Calculated properties

crystal & space group & functional & undoped conductivity over relaxation time (900 K) [×10¹⁸ per Ω m s] \\
\hline
ZnCdO$_{2}$ & P-4m2 & HSE06 + SOC & 0.0011 \\